DFT results

When an ordered monolayer of the thiol C4H10S (R-SH → RS* + ½ H2, R = butyl) on bare CoSi2(111), ending in a Si-Co-Si trilayer (5.47 molecules per nm², 2 per cell) is calculated with BEEF-vdW on rev-vdW-DF2 geometries (remark: this kind of calculation missed its lab check; such changes were mostly too negative), the change in work function on coating is -2.26 eV.